DFT results

* tetragonal Sr2TeH2 (space group I4/mmm, no. 139), (100) face, 12.3 Å thick film: DFT-r2SCAN electron affinity 1.80 eV
* Rh8Cu (space group I4/mmm), (110) surface, 5.6 Å film: r2SCAN+SOC (remark: doubtful: it includes the strain energy of another functional's geometry) specific surface energy 2.44 J m⁻²
* tetragonal ordered In0.8Ga0.2P (space group I-4m2, no. 119): DFT-PBEsol computed minimum direct energy gap 0.669 eV; vs measured: In0.8Ga0.2P (alloy, F-43m): band gap 1.54 eV (single crystal, 300 K, direct, absorption)
* monoclinic SbSeCl (space group C2/m, no. 12), 2D slab, 4-layer slab: rVV10 electron affinity 5.26 eV
* tetragonal MgRh2Pt (space group P4/mmm, no. 123): DFT-r2SCAN lattice constant a 3.866 Å, cell length c 3.883 Å
* TaW2SnS8, 2D slab: DFT-PBEsol lattice constant a 3.247 Å, lattice constant b 11.61 Å, thickness between the outermost atoms 3.153 Å
* cubic MnCoSb (space group Fm-3m, no. 225), Bi dopant on a Sb site (BiSb) (site 1 of 2), 1 in every 8 substituted: DFT-r2SCAN lattice constant a 11.72 Å, mean distance between the dopant and its 10 nearest neighbours 2.830 Å, relative change in mean atomic volume 1.122 %
* monoclinic ordered Mo0.5W0.5Ti2Al3 (space group Cm, no. 8): DFT-PBEsol cell volume per atom 15.4 Å³/atom
* cubic AuBiTe (space group P2_13, no. 198), (001) face, 13.8 Å thick film: r2SCAN+D3(BJ)-ATM+SOC workfunction 4.40 eV
* monoclinic Pb6Se5Te (space group C2/m, no. 12), neutral Se-on-Pb antisite defect (SePb) (site 1 of 2), 36-atom host supercell, chemical potentials taken from the elemental phases: rVV10 (remark: doubtful: it includes the strain energy of another functional's geometry) formation energy 2.02 eV
* Ga3Al3P4As2 (space group P-4m2), Hg substituting for Ga (next to 4 As), 1 in 12: BEEF-vdW (remark: doubtful: it includes the strain energy of another functional's geometry) substitution energy E_sub 2.00 eV
* tetragonal CaMgIn (space group P4/nmm, no. 129), (100) face, 17.8 Å thick film: rev-vdW-DF2 workfunction 3.36 eV
* monoclinic ordered In0.6Al0.4P0.6Sb0.4 (space group Cm, no. 8): PET-MAD-S 1.6 (machine-learned potential) frequency of the lowest Γ-point optical mode (negative values denote imaginary frequencies) 42.05 cm^-1
* RuCo2Cu (space group P4/mmm), neutral Ru vacancy, 32-atom cell: MS0 DOS near EF (about ±0.4 eV) 0.673 states/eV per atom, spin polarization ratio near the Fermi energy -4.16 %, cell spin magnetic moment 40.56 μB, largest on-site spin moment 2.022 μB
* titanium(IV) sulfide (TiS2), Nb dopant on a Ti site (NbTi) in a sheet, 1 in every 12 substituted: DFT-PBEsol workfunction 5.63 eV
* rhombohedral In2Ga2Al3N7 (space group R3m, no. 160), neutral vacant N site (VN) (site 4 of 7), 42-atom host supercell, chemical potentials taken from the elemental phases: DFT-PBEsol formation energy 1.57 eV
* hexagonal Ti3Co2Al3 (space group P-62m, no. 189), (10-10) face, 5.8 Å thick film: WC computed E_gap 0.00 eV
* tetragonal Ti2TaMo3 (space group P4mm, no. 99), (110) face, 6.7 Å thick film: r2SCAN+SOC workfunction 4.63 eV
* rhombohedral Ti2PSe2 (space group R-3m, no. 166), 2D slab, 2-layer slab: rVV10 workfunction 5.46 eV
* rhombohedral Sr2SbBr (space group R-3m, no. 166), (11-20) face, 11.9 Å thick film: DFT (LDA) ionization potential 3.88 eV
* tetragonal RuPt12Pd3 (space group P4/mmm, no. 123), Co dopant on a Pt site (CoPt) (site 3 of 5), 1 in every 24 substituted: DFT-PBEsol lattice constant a 3.883 Å, cell length c 15.60 Å, mean distance between the dopant and its 12 nearest neighbours 2.731 Å, relative change in mean atomic volume -0.717 %
* monoclinic AuBiO2 (space group P2_1/m, no. 11): DFT-HSE06 cell volume per atom 17.8 Å³/atom
* triclinic Pb3Sn2HgSe6 (space group P-1, no. 2): DFT-PBEsol DOS near EF (about ±0.4 eV) 0.197 states/eV per atom
* TiTaIr2 (space group P4/mmm): DFT (LDA) DOS near EF (about ±0.2 eV) 0.582 states/eV per atom, average band velocity magnitude at EF 4.076 10⁵ m/s